Calculated properties

willemite-II Si<sub>3</sub>N<sub>4</sub> / r2SCAN meta-GGA / density 3.48 g/cm³ / energy above competing phases 100 meV/atom / cohesive energy 5.92 eV/atom [experimental value: Si3N4 (hexagonal): cohesive energy 5.93 eV per atom (atomization energy from thermochemical data at 298 K); Si3N4 (phase not stated): density 3.17 g/cm³ (ceramic, hot isostatically pressed, not stated)]
CsOs<sub>2</sub>B<sub>2</sub> (I4/mmm), wavelength: 633, thickness: 10 / r2SCAN, for the best-conducting or the mean polarisation / energy of the lowest plasmon for the best-conducting or the mean polarisation 1.25 eV
LaSi2 (P6/mmm) / phonons alone in r2SCAN, at 300 K / mean free path of electrons at 300 K in r2SCAN 3.2 nm
Li<sub>2</sub>CdTl (Fm-3m) / isotropic Eliashberg theory in PBEsol / superconducting temperature by isotropic Eliashberg theory 1.1 K
Na<sub>2</sub>PdH<sub>2</sub> (I4/mmm) / r2SCAN meta-GGA / density 3.64 g/cm³ / energy above competing phases -37 meV/atom / cohesive energy 2.51 eV/atom / states at Fermi level 0.07 per eV per atom
1T-TaSe<sub>2</sub> (P-3m1) / vdW-DF3-opt2 / formation energy -0.8 eV per atom
Sr3Mn4Hg2P6 (C2/m) / r2SCAN+rVV10 / theoretical band gap 0.3 eV
InSn<sub>2</sub>Cl<sub>5</sub> (P2<sub>1</sub>/c) / HSE06, on the structure from r2SCAN+rVV10, of the electrons alone, at long wavelengths / refractive index in HSE06 2.177 / birefringence in HSE06 0.101
Ga4P3SCl (Pca21) / r2SCAN+D4 / mean electron effective mass 0.85 electron masses
KCuO2 (Cmcm), temperature: 300 / Boltzmann equation in PET-MAD, on a structure that the potential relaxed and DFT didn't / share of the lattice thermal conductivity that is tunnelling between modes at 300 K by the Boltzmann equation in a learned potential 7 % / share of the heat-carrying phonons' scattering that is by four-phonon collisions at 300 K by the Boltzmann equation in a learned potential 20 % / free path beyond which half of the heat is carried at 300 K by the Boltzmann equation in a learned potential 5.4 nm
Na2CuTaS4 (I-42m) / r2SCAN meta-GGA (remark: without LO-TO splitting) / highest zone-center phonon frequency 428 cm⁻¹
LiIr<sub>2</sub>Zn<sub>2</sub> (R-3m) / r2SCAN+rVV10 / volume 14 Å³ per atom